Task: estimate the PET-MAD-S 1.6 (machine-learned potential) result for K$_{4}$CdAs$_{2}$ [R-3m].
Answer: bulk modulus B$_{0}$ 16 GPa